ordered Hg0.5Zn0.5S (P-4m2, no. 115) by HSE06+D3 -> atomic volume 22 A^3/atom
perovskite CaZrS3 by r2SCAN+rVV10 -> atomic volume 22 A^3/atom